Computed values

HSE06 ΔSCF on r²SCAN+rVV10 geometries gives an S atom (bonded to 2 O, and to O of the surface) of intact adsorbed SO2 on a-HfO2 (6.7 OH/nm²) (coverage 0.84 per nm²) (remark: not checked against measurements; one small patch, and a learned potential made the glass) a core-level S 2p3/2 binding-energy shift (relative to S bonded to 2 O in gaseous SO2) of -3.52 eV.
r²SCAN ΔSCF on r²SCAN+rVV10 geometries predicts that an S atom (in a molecule with no bond to the surface; bonded to H and C; accepting an H bond from O, donating an H bond to O) of intact adsorbed PhSH on hydroxyl-covered (0001) face of alpha-Al2O3 bearing 15.3 bridged OH groups per square nanometre (coverage 0.73 per nm²) (remark: not checked against measurements) has a core-level S 2p3/2 binding-energy shift (relative to S bonded to H and C in gaseous PhSH) of -1.50 eV, an initial-state part of the S 2p3/2 shift (relative to S bonded to H and C in gaseous PhSH) of -0.55 eV and a final-state (screening) part of the S 2p3/2 shift (relative to S bonded to H and C in gaseous PhSH) of -0.95 eV.
PBEsol ΔSCF on r²SCAN+rVV10 geometries predicts that an S atom (bonded to 2 O, and to 2 Ru of the surface) of intact adsorbed SO2 on Ru(0001)-(1×1)-H with H in all fcc hollows (coverage 0.99 per nm²) (remark: not checked against measurements; a bond of the surface opens) has a core-level S 2p3/2 binding-energy shift (relative to S bonded to 2 O in gaseous SO2, after adding the adsorbate-free surface's work function) of -4.59 eV.
RPBE ΔSCF on r²SCAN+rVV10 geometries predicts that an S atom (bonded to 2 H, and to 2 W of the surface) of intact adsorbed H2S on bare W(110) slab (coverage 0.88 per nm²) (remark: not checked against measurements; at best metastable, as a reacted form is lower) has a core-level S 2p3/2 binding-energy shift (relative to S bonded to 2 H in gaseous H2S, after adding the adsorbate-free surface's work function) of -1.26 eV.
r²SCAN ΔSCF on r²SCAN+rVV10 geometries gives an S atom (in SH; bonded to H, and to Zn of the surface) of the adsorbed product of the step OH* + H2S → SH* + H2O on hydroxylated (0001) surface of wurtzite ZnO with 5.6 bridging OH groups per nm² (coverage 0.92 per nm²) (remark: not checked against measurements; the slab has an unscreened polarization field; the product may have lower forms) a core-level S 2p3/2 binding-energy shift (relative to S bonded to 2 H in gaseous H2S) of -5.30 eV, an initial-state part of the S 2p3/2 shift (relative to S bonded to 2 H in gaseous H2S) of -2.75 eV and a final-state (screening) part of the S 2p3/2 shift (relative to S bonded to 2 H in gaseous H2S) of -2.55 eV.